{"formula": "SiC", "sg": "#186", "case": "C-site Cl impurity at the basal 30° Shockley partial dislocation with Si core, 4H polytype, Burgers vector 1/3⟨1-100⟩, line along ⟨11-20⟩, glide plane (0001), core structure: glide set, with its core atoms paired along the line, one defect per 12.3 Å of line", "xc": "HSE06 on r²SCAN geometries", "remark": "not checked against measurements", "(+2/+1) transition level above the bulk valence band maximum for the defect in bulk material [eV]": 2.23, "(+1/0) transition level above the bulk valence band maximum for the defect in bulk material [eV]": 2.52, "(0/-1) transition level above the bulk valence band maximum for the defect in bulk material [eV]": 2.86}
{"formula": "C", "sg": "Fd-3m", "case": "W on C's site at the 90° Shockley partial, Burgers vector 1/6⟨112⟩, line along ⟨110⟩, glide plane (111), core structure: glide set, with the double-period reconstruction, one defect per 10.1 Å of line", "xc": "HSE06 on r²SCAN geometries", "remark": "not checked against measurements", "(+1/0) transition level above the bulk valence band maximum for the defect in bulk material [eV]": 1.29, "(0/-1) transition level above the bulk valence band maximum for the defect in bulk material [eV]": 4.28}
{"formula": "Si", "sg": "#227", "case": "La_i at the 90° Shockley partial, Burgers vector 1/6⟨112⟩, line along ⟨110⟩, glide plane (111), core structure: glide set, with the single-period reconstruction, one defect per 15.4 Å of line", "xc": "r2SCAN meta-GGA", "remark": "not checked against measurements", "(+2/+1) transition level above the bulk valence band maximum for the defect at the dislocation core [eV]": 0.24, "(+1/0) transition level above the bulk valence band maximum for the defect in bulk material [eV]": 0.43, "(0/-1) transition level above the bulk valence band maximum for the defect in bulk material [eV]": 0.70}
{"formula": "GaAs", "sg": "#216", "case": "Cu on Ga's site at the As core of the perfect 60° dislocation, Burgers vector 1/2⟨110⟩, line along ⟨110⟩, glide plane (111), core structure: glide set, with a 5/7 ring and a single period, one defect per 16.0 Å of line", "xc": "r2SCAN meta-GGA", "remark": "not checked against measurements", "(0/-2) transition level above the bulk valence band maximum for the defect at the dislocation core [eV]": 0.65, "(+1/0) transition level above the bulk valence band maximum for the defect in bulk material [eV]": 0.01, "(0/-1) transition level above the bulk valence band maximum for the defect in bulk material [eV]": 0.12, "(-1/-2) transition level above the bulk valence band maximum for the defect in bulk material [eV]": 0.40}
{"formula": "AlP", "sg": "#216", "case": "interstitial Zn at the core of the 30° Shockley partial dislocation with Al core atoms, Burgers vector 1/6⟨112⟩, line along ⟨110⟩, glide plane (111), core structure: glide set, with its core atoms paired along the line, one defect per 15.5 Å of line", "xc": "r2SCAN meta-GGA", "remark": "not checked against measurements; includes the potential of a charged line, which depends on the cell", "(+2/+1) transition level above the bulk valence band maximum for the defect at the dislocation core [eV]": 1.38, "(+1/0) transition level above the bulk valence band maximum for the defect at the dislocation core [eV]": 1.51}
{"formula": "AlN", "sg": "#186", "case": "Co_Al at an (a+c)-type threading mixed dislocation, Burgers vector 1/3⟨11-23⟩, line along [0001], glide plane (1-100), lowest core structure found, one defect per 10.0 Å of line", "xc": "r2SCAN meta-GGA", "remark": "not checked against measurements", "(+1/0) transition level above the bulk valence band maximum for the defect at the dislocation core [eV]": 1.03, "(0/-1) transition level above the bulk valence band maximum for the defect at the dislocation core [eV]": 2.30, "(-1/-2) transition level above the bulk valence band maximum for the defect at the dislocation core [eV]": 2.97, "(+1/0) transition level above the bulk valence band maximum for the defect in bulk material [eV]": 0.55, "(0/-1) transition level above the bulk valence band maximum for the defect in bulk material [eV]": 1.86, "(-1/-2) transition level above the bulk valence band maximum for the defect in bulk material [eV]": 4.73}
{"formula": "ZnO", "sg": "#186", "case": "O vacancy at the a-type threading edge dislocation, Burgers vector 1/3⟨11-20⟩, line along [0001], glide plane (1-100), core structure: 8 ring, one defect per 10.4 Å of line", "xc": "r2SCAN meta-GGA", "remark": "not checked against measurements", "(+2/0) transition level above the bulk valence band maximum for the defect at the dislocation core [eV]": 0.98, "(+2/0) transition level above the bulk valence band maximum for the defect in bulk material [eV]": 0.70}
{"formula": "GaSb", "sg": "#216", "case": "Sb-site O in the core of the 30° Sb-core Shockley partial, Burgers vector 1/6⟨112⟩, line along ⟨110⟩, glide plane (111), core structure: glide set, with its core atoms paired along the line, one defect per 17.3 Å of line", "xc": "r2SCAN meta-GGA", "remark": "not checked against measurements", "(+1/-1) transition level above the bulk valence band maximum for the defect in bulk material [eV]": 0.17}